When Sr2SiGeO6 (P21) is calculated with rigid-ion Morse (force field), the bulk modulus is 29 GPa.
We ran GGA-PBEsol on rhombohedral Ga<sub>3</sub>AlAs<sub>3</sub>Sb (R3m, rhombohedral) and found that its c<sub>44</sub> is 33.21 GPa, its Voigt-Reuss-Hill Poisson ratio ν<sub>VRH</sub> is 0.261, its theoretical Vickers hardness (H<sub>v</sub>, empirical model) is 5.474 GPa, its longitudinal acoustic velocity (polycrystalline average) is 4.734 km s⁻¹, its aggregate shear-wave velocity V<sub>S</sub> is 2.692 km s⁻¹ and its Debye temperature from elastic constants is 308.1 K.
When rhombohedral CuGe<sub>4</sub>S<sub>2</sub>Se<sub>3</sub> (R3m, rhombohedral) is calculated with GGA-PBEsol (remark: without LO-TO splitting), the top zone-centre optical mode is 319 cm^-1.
We ran MS2 on Cd2MnI2Cl4 (C2/m) and found that its net magnetization is 0.56 μ_B/atom.